| compound | system | theory | remark | binding energy (positive if bound) relative to 2 separate atoms of interstitial H 6.2 Å into the orthorhombic Hf0.5Zr0.5O2 (Fermi level at the CBM of orthorhombic Hf0.5Zr0.5O2) [eV] |
|---|---|---|---|---|
| an O vacancy with added 2 H near the interface of orthorhombic Hf0.5Zr0.5O2(100) on amorphous SiO2 | 1.8 Å into the orthorhombic Hf0.5Zr0.5O2 from interface 1 | r2SCAN | one site in one model; not checked against measurements | 0.97 |